DFT results

Calculations on Be4Li2NaKSb3P (Cm) with mBEEF (remark: doubtful: it includes the strain energy of another functional's geometry) yield an energy relative to the composition-weighted average of KNaLi2Be4P4 and KNaLi2Be4Sb4 in their C2/m forms of 20.80 meV atom⁻¹.